According to DFT (PBE), ScNbH2 (space group Pmmm) (+1.6% uniaxial strain along [100]) has a length of lattice vector a of 3.118 Å, a cell parameter along the b axis of 3.082 Å, a lattice constant c of 4.893 Å, a mass per unit volume of 4.940 g/cc, a mean distance to the closest neighbouring atom of 1.955 Å and a shortest Nb nearest-neighbour distance of 1.934 Å. According to DFT (PBEsol), TiNbMo₂N₄ (space group Cm, #8) has a formation energy per atom of -0.99 eV atom⁻¹. According to PET-OMAD-S (machine-learned potential), platinum(II) sulfide (space group P4₂/mmc, #131) (+1.8% shear strain between [110] and [001]) (remark: without LO-TO splitting) has a highest-frequency Γ mode without LO–TO splitting of 462 1/cm. According to DFT (PBEsol), Ag₂NiSn (space group Pmmn, #59) has a volume of 16.1 Å^3/atom. According to DFT (PBEsol), CsRbCa2Cl6 (space group P4/mmm) (on the lattice of CsRbPb2Cl6) has a mean distance to the closest neighbouring atom of 3.032 Å and an average distance from the Ca site to its 6 nearest neighbors of 2.803 Å. According to PET-OMat-S (machine-learned potential), TaNbO₅ (space group Pm, #6) has a volume of 14.3 Å^3/atom. At the DFT (PBE) level, ZrCrN₂ (space group P4/mmm, #123) shows a DOS within ~0.2 eV of EF of 0.347 states/eV per atom, an average Fermi velocity of 5.862 10⁵ m/s, an electron spin polarization in an energy window around EF of 15.19 % and a maximum local spin moment of 2.598 Bohr magnetons. At the GFN1-xTB (tight binding) level, AgCuCl2 (space group P3m1) shows a lowest zone-center optical phonon frequency (negative if imaginary) of 40.95 1/cm. At the DFT (PBE) level, NaCrP₂S₇ (space group C2, #5) (remark: without LO-TO splitting) shows a highest-frequency Γ mode without LO–TO splitting of 564 1/cm. At the DFT (PBEsol) level, YAuO₃ (space group R32, #155) (on the lattice of YInO3) shows a DOS within ~0.2 eV of EF of 0.924 states/eV per atom. At the PET-OMAD-S (machine-learned potential) level, Ti2NbCN2 (space group Amm2) (-0.5% biaxial strain in the (100) plane) shows a total energy per atom referenced to zero strain of 0.924 meV/atom and an average of the two in-plane principal stresses (tension taken as positive) of -3.086 GPa. According to GLLB-SC, CdZnSi2O6 (space group R3) (+4.5% biaxial strain in the (0001) plane) has an average electron effective mass of 0.33 m₀. According to DFT (PBEsol), SrPbZr₂O₆ (space group Amm2, #38) has a mass per unit volume of 6.780 g/cc, a mean distance to the closest neighbouring atom of 2.148 Å, a length of lattice vector a of 4.146 Å, a cell parameter along the b axis of 8.201 Å, a lattice constant c of 8.259 Å and an average distance from the Sr site to its 8 nearest neighbors of 2.742 Å. At the PET-OMAD-S (machine-learned potential) level, Al₅B₂N₇ (space group R3m, #160) shows a volume of 9.2 Å^3/atom. At the r2SCAN meta-GGA level, MgCu₃Ni₄O₈ (space group R3̄m, #166) shows a maximum local spin moment of 1.680 Bohr magnetons. According to DFT-LDA, PbGe₅C₂ (space group P3m1, #156) has a DOS within ~0.2 eV of EF of 0.340 states/eV per atom.